InGaZnO4 (amorphous, low density, 5.24 g/cm³), Ga atom (bonded to 5 O; to 4 O without the defect; 3.01 Å from the defect) at interstitial H (charge -1; as a hydroxyl; nearest metals In at 2.6 Å, Zn at 2.6 Å, Ga at 3.0 Å, Ga at 3.0 Å and Ga at 3.1 Å)
functional: HSE06 on r2SCAN geometries
remark: such values missed their lab check; a learned potential made the glass; metals trap two of the electrons, and in HSE06 such forms are almost never as stable as charge +1
⁷¹Ga quadrupolar coupling constant C_Q: -24.8 MHz

a-In–Ga–Zn–O with cation ratio In:Ga:Zn = 1:4:1, Ga atom (neighbours O at 1.83, 1.86, 1.88 and 1.91 Å; nearest metal Ga at 2.99 Å; 3.99 Å from the defect) at an O vacancy (charge +2; the missing O was bonded to 1 In and 2 Ga; nearest metals Ga at 2.6 Å, In at 2.7 Å, Ga at 3.1 Å, Ga at 3.3 Å and Zn at 3.4 Å)
functional: LAK on r2SCAN geometries
remark: such values missed their lab check; a learned potential made the glass; includes a lasting rearrangement of the glass
⁷¹Ga quadrupolar coupling constant C_Q: -9.0 MHz
η_Q: 0.87

a-In–Ga–Zn–O with cation ratio In:Ga:Zn = 2:2:1, Ga atom (bonded to 5 O at 1.85 to 2.11 Å), defect-free quenched configuration #4
functional: LAK on r2SCAN geometries
remark: such values missed their lab check; a learned potential made the glass
⁷¹Ga quadrupolar coupling constant C_Q: -14.6 MHz

amorphous In-Ga-Zn oxide (In:Ga:Zn = 1:3:2), Ga atom (bonded to 4 O at 1.81 to 1.86 Å), defect-free, quenched sample 4
functional: r²SCAN
remark: such values missed their lab check; a learned potential made the glass
⁷¹Ga quadrupolar coupling constant C_Q: 16.2 MHz
η_Q: 0.35